Computed values

| Formula | Space group | Case | Method | Remark | Result |
|---|---|---|---|---|---|
| orthorhombic Ba-Au-Cu compound Ba2Au3Cu | No. 69 | - | DFT-PBEsol | - | DOS within ~0.4 eV of EF 0.403 states/eV per atom |
| orthorhombic aluminum iron silicide (AlFe9Si6) | No. 38 | near configuration | DFT-HSE06 | - | DOS within ~0.4 eV of EF 0.224 states/eV per atom; degree of spin polarisation around EF -26.33 %; highest spin moment of any atom 2.710 Bohr magnetons |
| Ti2PdSi2 | P4/mbm | neutral Si-on-Ti antisite, 30-atom cell | OFR2 | - | DOS within ~0.4 eV of EF 0.594 states/eV per atom |
| rhombohedral zirconium gallium carbide (Zr2GaC) | No. 166 | - | DFT-PBEsol | - | DOS within ~0.4 eV of EF 0.382 states/eV per atom |
| orthorhombic iridium cobalt silicide (IrCo3Si2) | No. 26 | neutral Si vacancy (10-fold site), 24-atom supercell | DFT-r2SCAN | - | DOS within ~0.4 eV of EF 0.622 states/eV per atom; degree of spin polarisation around EF -41.24 %; total spin magnetic moment of the cell 14.51 Bohr magnetons; highest spin moment of any atom 1.629 Bohr magnetons |
| HfZr2Cr2N5 | C2/m | neutral N vacancy (next to 2 Cr, 1 Hf and 3 Zr), 30-atom cell | DFT-HSE06 | - | DOS within ~0.4 eV of EF 0.198 states/eV per atom; degree of spin polarisation around EF -0.24 %; total spin magnetic moment of the cell 17.7 Bohr magnetons; highest spin moment of any atom 2.962 Bohr magnetons |
| Co5Ag2Cu | P3m1 | - | DFT-HSE06 | - | DOS within ~0.4 eV of EF 0.249 states/eV per atom; degree of spin polarisation around EF -9.33 %; highest spin moment of any atom 2.269 Bohr magnetons |
| Rh4CuAl3 | Pmmm | Ni substituting for Cu, 1 in 4 | r2SCAN+rVV10 | - | DOS within ~0.4 eV of EF 0.424 states/eV per atom |
| orthorhombic perovskite CaVO3 | - | - | r2SCAN+SOC | - | DOS within ~0.4 eV of EF 0.369 states/eV per atom |
| tetragonal V-Cr compound V2Cr3 | No. 139 | neutral antisite Cr on the vanadium sublattice, 25-atom supercell | DFT-PBEsol | - | DOS within ~0.4 eV of EF 0.678 states/eV per atom |
| hexagonal Hf-Ru-Ga compound Hf6RuGa2 | No. 189 | Ge substituting for Ga, on 1 of 6 sublattice sites | DFT-HSE06 | - | DOS within ~0.4 eV of EF 0.694 states/eV per atom |
| orthorhombic Pd-Au-Cu-Sn compound PdAuCu2Sn2 | No. 74 | - | DFT-r2SCAN | doubtful | DOS within ~0.4 eV of EF 0.334 states/eV per atom |